Computed values

Q: What does r2SCAN+rVV10 give for ordered In0.25Ga0.75P in P3m1 (-3% biaxial strain in the (10-10) plane)?
A: The c-axis lattice parameter is 12.55 Å, the ρ is 4.537 g cm⁻³, the average nearest-neighbor distance ⟨d_NN⟩ is 2.333 Å, the shortest In–neighbor distance in the first coordination shell is 2.441 Å, the longest In–X distance (X = first-shell neighbor) is 2.485 Å and the relative change in the (10-10) interplanar spacing is 1.951 %.

Task: estimate the r2SCAN meta-GGA result for YbPd3B2 in P6/mmm.
Answer: c-axis lattice parameter 3.230 Å, ρ 10.46 g cm⁻³ and average nearest-neighbor distance ⟨d_NN⟩ 2.390 Å

Q: What does r2SCAN meta-GGA give for Co3Pt5 in Cmmm (spins ferromagnetic)?
A: The c-axis lattice parameter is 3.811 Å, the ρ is 17.12 g cm⁻³ and the average nearest-neighbor distance ⟨d_NN⟩ is 2.654 Å.

Task: estimate the r2SCAN+D3(BJ) result for Ga7AlTe3Se5 in P3m1 (+0.75% biaxial strain in the (0001) plane) (remark: doubtful).
Answer: c-axis lattice parameter 32.67 Å

Q: What does r2SCAN meta-GGA give for Ca2HfBiO6 in R3 (+3% uniaxial strain along [1-100])?
A: The c-axis lattice parameter is 14.54 Å, the ρ is 6.630 g cm⁻³, the average nearest-neighbor distance ⟨d_NN⟩ is 2.145 Å, the shortest Ca–neighbor distance in the first coordination shell is 2.321 Å, the longest Ca–X distance (X = first-shell neighbor) is 2.503 Å and the avg. transverse strain ε_T is -1.022 %.

Q: What does GGA-PBEsol give for GaAl3AsSb3 in P3m1 (+1% biaxial strain in the (10-10) plane)?
A: The c-axis lattice parameter is 14.20 Å, the ρ is 4.374 g cm⁻³, the average nearest-neighbor distance ⟨d_NN⟩ is 2.596 Å, the shortest Sb–neighbor distance in the first coordination shell is 2.641 Å, the longest Sb–X distance (X = first-shell neighbor) is 2.691 Å and the relative change in the (10-10) interplanar spacing is -0.673 %.

Task: estimate the r2SCAN meta-GGA result for MnRh5Cu2 in I4/mmm (-0.8% biaxial strain in the (100) plane).
Answer: c-axis lattice parameter 14.54 Å, ρ 11.01 g cm⁻³, average nearest-neighbor distance ⟨d_NN⟩ 2.608 Å, shortest Rh–neighbor distance in the first coordination shell 2.597 Å, longest Rh–X distance (X = first-shell neighbor) 2.688 Å and relative change in the (100) interplanar spacing 0.903 %

Q: What does r2SCAN meta-GGA give for Sr4WSnO8 in P4/mmm (+3% uniaxial strain along [100])?
A: The c-axis lattice parameter is 12.70 Å, the ρ is 6.277 g cm⁻³, the average nearest-neighbor distance ⟨d_NN⟩ is 2.142 Å, the shortest W–neighbor distance in the first coordination shell is 1.984 Å, the longest W–X distance (X = first-shell neighbor) is 2.072 Å and the avg. transverse strain ε_T is -0.624 %.